When ZrAg₂Sr₂Se₃S₂ [C2/m] is calculated with SevenNet-0+D3(BJ) (machine-learned potential), the heat of formation is -1.3 eV/atom. When D019 SnTi₃ is calculated with DFT-PBEsol, the DOS within ~0.4 eV of EF is 1.207 states/eV per atom. We ran DFT-r2SCAN on Re substituting for Mn in MnFe4B2P [Fmmm] (1 in 4) and found that its DOS within ~0.4 eV of EF is 0.541 states/eV per atom, its spin polarization near EF is -30.27 %, its net spin magnetic moment per cell is 42.79 μ_B and its largest single-site spin moment (m_max) is 2.859 μ_B. We ran DFT-PBEsol on the InPt₂La₂(100) surface [P4/mbm] (7.8 Å thick) and found that its work function φ is 2.7 eV. When V₂NbS₆ [P-31m] is calculated with HSE06+D3(BJ) (remark: doubtful: it includes the strain energy of another functional's geometry), the heat of formation is -1.1 eV/atom. When the AlGaInSb₃(010) surface [Amm2] (8.7 Å thick) is calculated with PET-OMat-S (machine-learned potential), the surface energy σ is 0.3 J m-2. We ran r2SCAN+D3(BJ)-ATM on the Au₂CsF₇(001) surface [C2/c] (6.3 Å thick) and found that its electron affinity (EA) is 5.6 eV. When W₃TaS₂Se₆ [P-6m2] is calculated with rev-vdW-DF2, the DOS within ~0.4 eV of EF is 0.181 states/eV per atom. When the neutral Cs self-interstitial in ordered Cs₀.₅Rb₀.₅H [P4/mmm] (32-atom supercell) is calculated with DFT (LDA) (remark: doubtful: the moment doesn't fit the electron count, so bands are partly filled on this k-mesh), the calculated maximum gap around the Fermi energy is 2.215 eV and the calculated energy of the lowest unoccupied state relative to the highest occupied state is 0.000 eV. We ran DFT-r2SCAN on the ordered AlP₀.₅As₀.₅(11-20) surface [R-3m] (7.2 Å thick) and found that its ⟨dNN⟩ is 2.360 Å, its vertical distance between the film's topmost and bottommost nuclei is 6.864 Å and its shortest interatomic distance is 2.282 Å. We ran PBEsol+U on the rhombohedral HoOF(0001) surface (12.5 Å thick) and found that its net spin moment is 1.3 μB per atom. When Li substituting for Ni in NiFe₂B₂ [P4/mbm] (1-in-8 replacement) is calculated with DFT-PBEsol, the DOS within ~0.4 eV of EF is 0.785 states/eV per atom, the spin polarization near EF is -15.65 %, the net spin magnetic moment per cell is 22.41 μ_B and the largest single-site spin moment (m_max) is 1.418 μ_B. When AlAg₂ [Fmmm] is calculated with DFT-r2SCAN, the cell volume per atom is 16 Å3/atom. We ran BEEF-vdW on the (001) surface of ScGe2 [Cmcm] (9.4 Å film) and found that its work function φ is 4.2 eV. We ran SevenNet-l3i5 (machine-learned potential) on Ta substituting for Ge in chalcopyrite ZnGeAs₂ (1-in-8 replacement) and found that its energy of substitution is 0.6 eV. When a film, in (0001) orientation, of Co₄Fe (roughly 8 Å in thickness, corresponding to a {111} face of the cubic parent) is calculated with DFT (LDA), the DOS within ~0.2 eV of EF is 1.157 states/eV per atom, the spin polarization near EF is -70.98 % and the largest single-site spin moment (m_max) is 2.532 μ_B. We ran DFT-PBEsol on the ZnCu₂SiS₃Te(010) surface [Cm] (3.8 Å thick) and found that its calculated VBM–CBM gap is 1.6 eV. When Sn substituting for Nb (site 2 of 2) in VNb₃Ta₂N₆ [P-6m2] (1-in-12 replacement) is calculated with HISS, the DOS within ~0.4 eV of EF is 0.183 states/eV per atom. When AlCoRu [F-43m] is calculated with DFT-PBEsol, the lattice constant a is 5.654 Å. When IrNaRb₂Cl₆ [P-3m1] is calculated with DFT-PBEsol, the minimum optical phonon frequency ω_min at the Γ point (imaginary modes negative) is 37.83 cm^-1. We ran DFT-r2SCAN on a neutral vanadium monovacancy in ZnRu₂V [Fm-3m] (32-atom host supercell, chemical potentials taken from the elemental phases) and found that its energy of formation is 4.4 eV. We ran PET-OMat-S (machine-learned potential) on the (001) surface of PuB12 [Fm-3m] (7.4 Å film) and found that its surface energy σ is 3.4 J m-2. When Rb₃SF [Pm-3m] is calculated with DFT-HSE06, the cell volume per atom is 30 Å3/atom. When the (110) surface of TaAs2 [I4/mmm] (9.6 Å film) is calculated with MS1, the DOS within ~0.2 eV of EF is 0.330 states/eV per atom. We ran DFT-HSE06 on the PdTaTiHf(110) surface [P4mm] (9.1 Å thick) (remark: doubtful: it includes the strain energy of another functional's geometry) and found that its surface energy σ is 2.1 J m-2. We ran HSE06+D3(BJ) on Sc substituting for Ti in TiS₃ [P2₁/m] (1-in-8 replacement) (remark: doubtful: it includes the strain energy of another functional's geometry) and found that its energy of substitution is 0.2 eV. Experimentally, Co (Fm-3m) has a mean surface energy of 2.282 J/m² (high temperature, near melting point). We ran PET-OMat-S (machine-learned potential) on the (111) surface of Co [Fm-3m] (10.0 Å film) and found that its surface energy σ is 2.1 J m-2. When the WV₄(10-11) surface [R-3m] (10.6 Å thick) is calculated with DFT-PBEsol, the work function φ is 3.8 eV. We ran r2SCAN+D3(BJ) on B substituting for C (site 3 of 5) in HfZr3MoC5 [R3m] (1 in 15) and found that its DOS within ~0.4 eV of EF is 0.244 states/eV per atom. When Ag2Zn4AlGaO8 [Amm2] is calculated with DFT-HSE06, the average distance d_avg from Ga to the 4 nearest atoms is 1.847 Å. When S substituting for P in PdP3 [Im-3] (1 in 24) is calculated with DFT-PBEsol, the DOS within ~0.4 eV of EF is 0.370 states/eV per atom. When a nanosheet of In₂ZnSe₄ [P3m1] (1-layer-thick film) is calculated with r2SCAN+D3(BJ), the cleavage energy Ecl is 0.5 J m-2.